We ran HSE06 on neutral O at an interstitial site in Cs2ZnS2 (space group #72) (vs. pure elements, 30 atoms/cell) (remark: doubtful: it includes the strain energy of another functional's geometry) and found that its ΔE_f is -0.92 eV.
We ran r2SCAN on Ra2GeO4 (space group I4/mmm) and found that its mean atomic volume is 16.0 Å³/atom.
We ran r2SCAN on a (100)-oriented surface of BaZn2Si2 (space group #139) (film thickness 8.9 Å) and found that its mean nearest-neighbour distance is 2.646 Å, its film thickness (nucleus to nucleus) is 6.953 Å and its minimum distance between any two atoms is 2.440 Å.
When Br substituting for Se (site 1 of 4) in TiZr2TaSe8 (space group C2/m) (1 in 16) is calculated with r2SCAN+D3(BJ), the density of states within about 0.4 eV of the Fermi energy is 0.294 states/eV per atom.
We ran HSE06 on a (10-10)-oriented surface of V2W (space group #194) (film thickness 4.2 Å) and found that its theoretical band gap is 0.00 eV.
We ran r2SCAN on LaSnBi2 (space group P4/mmm) and found that its a-axis lattice constant is 5.045 Å and its c is 4.759 Å.
We ran PBEsol on neutral antisite Si on the Mo sublattice in MoSi2O6 (space group #15) (calculated in a cell of 36 atoms) and found that its avg. 1NN radial relaxation around the defect (+ outward, − inward) is -0.202 Å and its displacement d_max of the most displaced host atom is 0.348 Å.
When Fe5Ni7 (space group C2/m) is calculated with EAM (force field), the G_VRH is 56.72 GPa, the aggregate Young's modulus Y (VRH) is 150.7 GPa, the ν_H is 0.328, the longitudinal wave speed c_L in a polycrystal is 5.104 km s⁻¹, the isotropic aggregate V_S is 2.580 km s⁻¹ and the Debye temperature from elastic constants is 384.8 K.
When ordered CdSe0.25S0.75 (space group #215) is calculated with PBEsol, the mean atomic volume is 25.6 Å³/atom.
We ran r2SCAN on a (100)-oriented surface of MnFe3 (space group #139) (film thickness 5.1 Å) (remark: doubtful: it includes the strain energy of another functional's geometry) and found that its specific surface energy is 1.17 J/m2.
When La4AgZn2Al (space group R-3m) is calculated with r2SCAN, the heat of formation is -0.32 eV per atom.
We ran r2SCAN on a Cd-on-Pd substitution (9-fold site) in Pd3Te2 (space group #63) (doped with 16.7% cadmium) and found that its a-axis lattice constant is 4.072 Å, its length of lattice vector b is 12.88 Å, its average bond length at the dopant site (9 nearest neighbors) is 2.997 Å and its volumetric strain based on volume per atom is 5.699 %.
When a Ge-on-Ag substitution in delafossite silver aluminate (space group #166) (doped with 14.3% germanium) is calculated with mBJ, the cell spin magnetic moment is 1 Bohr magnetons and the maximum atom-resolved spin moment is 0.317 Bohr magnetons.
When the (010) surface of Tl2Cu2HfSe4 (space group C2/m) (3.8 Å film) is calculated with HSE06, the mean nearest-neighbour distance is 2.558 Å, the film thickness (nucleus to nucleus) is 3.538 Å and the minimum distance between any two atoms is 2.376 Å.
When a Sb-on-P substitution in K4BeP2 (space group #166) (substitution level 1/14) is calculated with LDA, the theoretical max. energy gap near E_F is 0.711 eV and the theoretical ε(lowest unoccupied) − ε(highest occupied) is 0.711 eV.
We ran HSE06 on Bi substituting for Ta in M-type GdTaO4 (space group C2/c) (1 in 4) and found that its theoretical max. energy gap near E_F is 3.431 eV, its theoretical ε(lowest unoccupied) − ε(highest occupied) is 3.431 eV, its cell spin magnetic moment is 28 Bohr magnetons and its maximum atom-resolved spin moment is 6.844 Bohr magnetons.
When a neutral N monovacancy (next to 3 In, 2 Sc and 1 Y) in YSc2In3N6 (space group #8) (calculated in a cell of 24 atoms) is calculated with PBEsol (remark: doubtful), the cell spin magnetic moment is 0.002 Bohr magnetons and the maximum atom-resolved spin moment is 0.000 Bohr magnetons.
We ran PBEsol on body-centered cubic niobium and found that its density of states within about 0.4 eV of the Fermi energy is 1.435 states/eV per atom.
We ran PBEsol on a (100)-oriented surface of Mg2CdZnSe4 (space group #121) (film thickness 5.9 Å) and found that its ionization potential (IP) is 5.76 eV.
When a neutral Au monovacancy in Hf3IrAu2Al3 (space group #157) (calculated in a cell of 27 atoms) is calculated with PBEsol, the density of states within about 0.4 eV of the Fermi energy is 0.573 states/eV per atom.
We ran r2SCAN on a (100)-oriented surface of SrMgZnGe2 (space group #119) (film thickness 8.8 Å) and found that its mean nearest-neighbour distance is 2.707 Å, its film thickness (nucleus to nucleus) is 7.238 Å and its minimum distance between any two atoms is 2.491 Å.
We ran HSE06 on a (001)-oriented surface of LaIrIn2 (space group #63) (film thickness 4.1 Å) and found that its density of states within about 0.2 eV of the Fermi energy is 1.055 states/eV per atom.
When a (100)-oriented surface of AuCu2NiSn2 (space group #12) (film thickness 6.5 Å) is calculated with r2SCAN, the specific surface energy is 0.85 J/m2.
When the (11-20) surface of Ti4AlSiC2 (space group P-6m2) (6.1 Å film) is calculated with r2SCAN, the theoretical band gap is 0.00 eV.
We ran PBEsol on a (111)-oriented surface of cesium hexabromotungstate(IV) (Cs2WBr6) (space group #225) (film thickness 18.3 Å) and found that its density of states within about 0.2 eV of the Fermi energy is 1.272 states/eV per atom.
We ran HSE06 on the (11-20) surface of Y2SSeH2 (space group P-3m1) (9.4 Å film) and found that its theoretical band gap is 2.83 eV.
We ran AM05 on a neutral Ni monovacancy (next to 6 Al, 4 Ni and 2 Ti) in TiMoNi2Al4 (space group #25) (calculated in a cell of 32 atoms) and found that its density of states within about 0.4 eV of the Fermi energy is 0.672 states/eV per atom.
We ran r2SCAN on a (11-20)-oriented surface of Y3C2 (space group #164) (film thickness 7.2 Å) and found that its mean nearest-neighbour distance is 2.285 Å, its film thickness (nucleus to nucleus) is 5.496 Å and its minimum distance between any two atoms is 2.220 Å.
When a (100)-oriented surface of In2Ga3P4As (space group #44) (film thickness 8.0 Å) is calculated with HISS, the conduction band minimum below the vacuum level is 3.85 eV.
We ran PBEsol on ZrSnO4 (space group #88) and found that its theoretical band gap is 3.19 eV.
We ran PBEsol+DMFT on the (100) surface of SrMnGe (space group P4/nmm) (7.9 Å film) and found that its largest lasting magnetic moment of any d shell in the paramagnetic regime is 2.578 Bohr magnetons and its largest instantaneous d-shell magnetic moment is 2.966 Bohr magnetons.
We ran HSE06 on Cu2RuBr6 (space group R-3) and found that its total magnetic moment per atom is 0.22 μB/atom.